1. intermetallic Mn3Rh in Pm-3m: PET-OMat-S (machine-learned potential) ΔE_f -0.11 eV per atom
2. RbCaSb (rubidium calcium antimonide) in P4/nmm: r²SCAN ΔE_f -1.00 eV per atom
3. Tl2PdF3Br in Amm2: GAM (remark: doubtful: it relaxed to a cell whose proportions differ from the given one's by over 8%) ΔE_f -1.48 eV per atom
4. Sc4As3S in Cmmm: MS0 (remark: doubtful: it includes the strain energy of another functional's geometry) ΔE_f -1.63 eV per atom
5. La2PdCu in Amm2: r²SCAN ΔE_f -0.49 eV per atom
6. AlTlBiAsTe4 in P2/m: PBEsol ΔE_f -0.06 eV per atom
7. NaCuF2 (sodium copper fluoride) in R-3m: RPA@r²SCAN ΔE_f -2.11 eV per atom
8. ZnAu2F8 (zinc gold fluoride) in C2/m: rVV10 ΔE_f -1.47 eV per atom
9. ordered HgSe0.8Te0.2 in R3m: LDA (remark: doubtful: it includes the strain energy of another functional's geometry) ΔE_f -0.16 eV per atom
10. Sr3OSe2 in P-3m1: mBEEF ΔE_f -2.37 eV per atom
11. LiGeNO in Pmmn: r²SCAN+D3(BJ) ΔE_f -1.20 eV per atom
12. CaSnF6 in Fm-3m: PET-MAD-S 1.6 (machine-learned potential) ΔE_f -3.32 eV per atom
13. SrPbZn2O2S2 in P3m1: r²SCAN+rVV10 ΔE_f -1.61 eV per atom
14. HgP2 (mercury phosphide) in Pna21: r²SCAN ΔE_f -0.01 eV per atom
15. ReSeTe in Pm: vdW-DF3-opt1 ΔE_f -0.02 eV per atom
16. intermetallic SrAlZn2Ga in Imm2: PBEsol ΔE_f -0.34 eV per atom